## Y$_{2}$ZrNiCu$_{2}$Al$_{3}$ [Amm2, No. 38]
r2SCAN meta-GGA results
formation enthalpy: -0.53 eV atom⁻¹

## Ga$_{4}$AlAs$_{2}$P$_{3}$ [Imm2, No. 44]
DFT-LDA results
effective mass of electrons: 0.30 m_0

## AlCuN [P4/nmm], at 12 GPa
HSE06 hybrid DFT results
N(E) within ~0.2 eV of E$_{F}$: 0.071 states/eV per atom

## Rb2SeCl4I2 [I4/mmm]
r2SCAN+D4 results
average high-frequency dielectric constant: 4.223
n$_{avg}$ (long-wavelength limit, mean over directions): 2.055

## Na$_{2}$CdF$_{6}$ [Fm$\bar{3}$m, No. 225]
r2SCAN meta-GGA results
remark: doubtful: a missing or small moment may come from starting with too little spin, or none
calculated E$_{g}$: 0.00 eV

## VGeP [P4/nmm, No. 129]
PET-MAD-S 1.6 (machine-learned potential) results
remark: without LO-TO splitting
maximum zone-center phonon frequency (no LO-TO splitting): 385 cm-1

## HfZrIn [P4/nmm, No. 129]
DFT (PBEsol) results
remark: without LO-TO splitting
maximum zone-center phonon frequency (no LO-TO splitting): 185 cm-1

## Ti$_{3}$Co$_{2}$Ir$_{3}$ [P$\bar{6}$2m, No. 189], under uniaxial strain of -3.6% in the [0001] direction, other dimensions fixed
r2SCAN meta-GGA results
remark: without LO-TO splitting
maximum zone-center phonon frequency (no LO-TO splitting): 297 cm-1

## MgZn3Se3Te [Amm2]
DFT (PBEsol) results
remark: doubtful
static k value: 9.9

## Ga2AlP2Sb [I-4m2], at 4.5 GPa
HSEsol results
calculated lowest direct bandgap: 1.285 eV

## Zr2GeAsTe2 [P-4m2]
r2SCAN+D3(BJ) results
lowest zone-centre optic mode frequency (negative when imaginary): 95.65 cm-1

## Sc$_{2}$Fe$_{3}$Ir [R$\bar{3}$m, No. 166]
AM05 results
remark: doubtful: it includes the strain energy of another functional's geometry
formation enthalpy: -0.45 eV atom⁻¹

## MgAu$_{2}$Zn [P4/mmm, No. 123]
TM results
N(E) within ~0.2 eV of E$_{F}$: 0.248 states/eV per atom

## ScAl$_{2}$N$_{3}$ [I$\bar{4}$m2, No. 119]
DFT (PBEsol) results
shear modulus (VRH average): 70.13 GPa
polycrystalline Young's modulus (Hill): 186.1 GPa
second-order elastic constant C$_{11}$: 330.9 GPa
second-order elastic constant C$_{12}$: 55.55 GPa
second-order elastic constant C$_{13}$: 148.5 GPa

## Cs2ZnF5 [P4/mmm], +2% biaxial strain in the (001) plane
DFT-LDA results
lowest zone-centre optic mode frequency (negative when imaginary): 63.97 cm-1

## Zn2SnTe4 [I-4]
N12 results
effective mass of electrons: 0.08 m_0